Calculations on a Sb dopant on a N site in wurtzite AlN (charge-state-specific ground-state geometry) with DD-r2SCAN (remark: not checked against measurements) yield a lowest principal value of the elastic dipole tensor for q = +2, E_F = E_VBM (positive = expansive) of 21.2 eV, an intermediate principal value of the elastic dipole tensor (positive = expansive) for charge state +2, Fermi level at the VBM of 28.7 eV and a largest principal value of the elastic dipole tensor in charge state +2 with the Fermi level at the VBM (positive for lattice expansion) of 35.9 eV.
Calculations on the F-Al pair (F_i–Al_Ga) in monoclinic Ga1 In1 O4 Zn1 in P2/m (ordered cation arrangement, most stable geometry at each charge q) with HSEsol (remark: the supercell may bias an open shell's anisotropy; not checked against measurements) yield a P_min (q = 0), lowest principal value of the elastic dipole tensor P_ij (P > 0 for expansion) of 2.5 eV, a middle principal value of the elastic dipole tensor P_ij at q = 0 (positive = expands the crystal) of 11.0 eV and a largest principal value of the elastic dipole tensor in charge state 0 (positive for lattice expansion) of 12.9 eV.
With DD-r2SCAN, we obtain for the H-C pair (H_i–C_i) in 4H-SiC (charge-state-specific ground-state geometry) (remark: not checked against measurements) a lowest principal value of the elastic dipole tensor for q = -1, E_F = E_VBM (positive = expansive) of 10.7 eV, an intermediate principal value of the elastic dipole tensor (positive = expansive) for charge state -1, Fermi level at the VBM of 19.7 eV and a largest principal value of the elastic dipole tensor in charge state -1 with the Fermi level at the VBM (positive for lattice expansion) of 30.2 eV.
Calculations on the H-vacancy pair (H_i–V_Hf) in monoclinic Hf1 O4 Zr1 in Pc (atomically ordered alloy, global-minimum geometry for each charge state q) with hybrid DFT (HSE06) (remark: not checked against measurements) yield a lowest principal value of the elastic dipole tensor for q = -3, E_F = E_VBM (positive = expansive) of 3.2 eV, an intermediate principal value of the elastic dipole tensor (positive = expansive) for charge state -3, Fermi level at the VBM of 12.4 eV and a largest principal value of the elastic dipole tensor in charge state -3 with the Fermi level at the VBM (positive for lattice expansion) of 14.4 eV.
With DD-r2SCAN, we obtain for the vacancy-Al pair (V_O–Al_Hf) in m-HfO2 (charge-state-specific ground-state geometry) (remark: not checked against measurements) a lowest principal value of the elastic dipole tensor for q = -1, E_F = E_VBM (positive = expansive) of -15.7 eV, an intermediate principal value of the elastic dipole tensor (positive = expansive) for charge state -1, Fermi level at the VBM of -4.4 eV and a largest principal value of the elastic dipole tensor in charge state -1 with the Fermi level at the VBM (positive for lattice expansion) of -2.7 eV.
With hybrid DFT (HSE06), we obtain for the H-Mg pair (H_i–Mg_Ga) in 3C-GaP (charge-state-specific ground-state geometry) (remark: not checked against measurements) a P_min (q = 0), lowest principal value of the elastic dipole tensor P_ij (P > 0 for expansion) of 8.0 eV, a middle principal value of the elastic dipole tensor P_ij at q = 0 (positive = expands the crystal) of 8.6 eV and a largest principal value of the elastic dipole tensor in charge state 0 (positive for lattice expansion) of 8.6 eV.
Calculations on a Si interstitial defect in tetragonal GeO2 (in the energetically most favorable arrangement on its migration route) with hybrid DFT (HSE06) (remark: not checked against measurements) yield a lowest principal value of the elastic dipole tensor for q = +4, E_F = E_VBM (positive = expansive) of 21.7 eV, an intermediate principal value of the elastic dipole tensor (positive = expansive) for charge state +4, Fermi level at the VBM of 27.5 eV and a largest principal value of the elastic dipole tensor in charge state +4 with the Fermi level at the VBM (positive for lattice expansion) of 39.6 eV.
Calculations on Mo on Ru's site next to a vacancy of Ru in hcp Ru in P63/mmc (in the lowest form on its migration path) with RPBE (remark: a rival form or path lies close; the same calculation in PBEsol missed its lab check) yield an algebraically smallest eigenvalue of P_ij, the elastic dipole tensor (positive if the crystal expands) of -5.7 eV, an intermediate eigenvalue of the elastic dipole tensor (positive for lattice expansion) of -4.2 eV and a largest eigenvalue of the defect force-dipole tensor (positive when the defect expands the lattice) of -2.9 eV.
With DFT (r2SCAN), we obtain for a Ni interstitial defect in beta-Ga2O3 in C2/m (in the energetically most favorable arrangement on its migration route) (remark: a rival form or path lies close; the supercell may bias an open shell's anisotropy; not checked against measurements) a lowest principal value of the elastic dipole tensor for q = +2, E_F = E_VBM (positive = expansive) of 11.8 eV, an intermediate principal value of the elastic dipole tensor (positive = expansive) for charge state +2, Fermi level at the VBM of 18.6 eV and a largest principal value of the elastic dipole tensor in charge state +2 with the Fermi level at the VBM (positive for lattice expansion) of 19.5 eV.
Calculations on Li on Zr's site in monoclinic ZrO2 in P21/c (in its lowest form at each charge) with DFT (r2SCAN) (remark: not checked against measurements) yield a lowest principal value of the elastic dipole tensor for q = -3, E_F = E_VBM (positive = expansive) of 1.2 eV, an intermediate principal value of the elastic dipole tensor (positive = expansive) for charge state -3, Fermi level at the VBM of 1.6 eV and a largest principal value of the elastic dipole tensor in charge state -3 with the Fermi level at the VBM (positive for lattice expansion) of 14.2 eV.
With DFT (r2SCAN), we obtain for a N dopant on an O site in cubic Y2O3 in Ia-3 (charge-state-specific ground-state geometry) (remark: not checked against measurements) a lowest principal value of the elastic dipole tensor for q = -1, E_F = E_VBM (positive = expansive) of 2.7 eV, an intermediate principal value of the elastic dipole tensor (positive = expansive) for charge state -1, Fermi level at the VBM of 3.1 eV and a largest principal value of the elastic dipole tensor in charge state -1 with the Fermi level at the VBM (positive for lattice expansion) of 5.2 eV.
With DD-r2SCAN, we obtain for a Sn dopant on a Ti site in anatase TiO2 (charge-state-specific ground-state geometry) (remark: the supercell may bias an open shell's anisotropy; not checked against measurements) a lowest principal value of the elastic dipole tensor for q = +1, E_F = E_VBM (positive = expansive) of 8.0 eV, an intermediate principal value of the elastic dipole tensor (positive = expansive) for charge state +1, Fermi level at the VBM of 10.3 eV and a largest principal value of the elastic dipole tensor in charge state +1 with the Fermi level at the VBM (positive for lattice expansion) of 14.2 eV.
With DFT-PBEsol, we obtain for an In dopant on a Mo site in α-MoSi2 (remark: not checked against measurements) an algebraically smallest eigenvalue of P_ij, the elastic dipole tensor (positive if the crystal expands) of 9.5 eV, an intermediate eigenvalue of the elastic dipole tensor (positive for lattice expansion) of 17.4 eV and a largest eigenvalue of the defect force-dipole tensor (positive when the defect expands the lattice) of 17.4 eV.
With DD-r2SCAN, we obtain for a Be dopant on a Ga site in wurtzite GaN (charge-state-specific ground-state geometry) (remark: not checked against measurements) a lowest principal value of the elastic dipole tensor for q = -1, E_F = E_VBM (positive = expansive) of -9.6 eV, an intermediate principal value of the elastic dipole tensor (positive = expansive) for charge state -1, Fermi level at the VBM of -9.6 eV and a largest principal value of the elastic dipole tensor in charge state -1 with the Fermi level at the VBM (positive for lattice expansion) of -6.6 eV.
Calculations on a vacancy of As in cubic BAs in F-43m (in its lowest form at each charge) with hybrid DFT (HSE06) (remark: the same atoms are lower as another defect; not checked against measurements) yield a P_min (q = 0), lowest principal value of the elastic dipole tensor P_ij (P > 0 for expansion) of -4.8 eV, a middle principal value of the elastic dipole tensor P_ij at q = 0 (positive = expands the crystal) of -3.6 eV and a largest principal value of the elastic dipole tensor in charge state 0 (positive for lattice expansion) of 2.2 eV.
With DD-r2SCAN, we obtain for the F-Ga pair (F_i–Ga_Si) in diamond cubic Si (charge-state-specific ground-state geometry) a P_min (q = 0), lowest principal value of the elastic dipole tensor P_ij (P > 0 for expansion) of 6.1 eV, a middle principal value of the elastic dipole tensor P_ij at q = 0 (positive = expands the crystal) of 6.5 eV and a largest principal value of the elastic dipole tensor in charge state 0 (positive for lattice expansion) of 17.7 eV.